DFT results

Formula & Space group & Theory & Theoretical electronic band gap [eV] \\
\hline
LuOF (lutetium oxyfluoride) & #14 & r²SCAN50+SOC & 9.7 \\
Pt$_{5}$InGa intermetallic & #123 & HSE06 & 0.0 \\